{"compound": "wurtzite ZnO", "space_group": "P63mc", "system": "K on Zn's site, charge 0, spin 1/2, about Cs symmetry, nucleus: K with 5 O at 2.39 to 3.16 Å, part of the defect, 2.39 Å from the atom with the most spin", "method": "HSE06", "remark": "the isotropic part lacks core polarization", "A_iso(³⁹K) [MHz]": 5.71, "anisotropic ³⁹K hyperfine constant b (A∥ = a + 2b) [MHz]": 4.35}
{"compound": "β-Ga2O3", "space_group": "C2/m, No. 12", "system": "potassium replacing gallium (K_Ga), charge -1, spin 1/2, on the Ga site with 6 O at a mean 2.00 Å, about C1 symmetry, nucleus: K with 7 O at 2.29 to 2.99 Å, part of the defect, 2.35 Å from the atom with the most spin", "method": "PBEsol on HSE06 geometries", "remark": "this charge is never the stable one; the isotropic part lacks core polarization", "A_iso(³⁹K) [MHz]": 1.27, "anisotropic ³⁹K hyperfine constant b (A∥ = a + 2b) [MHz]": 5.73}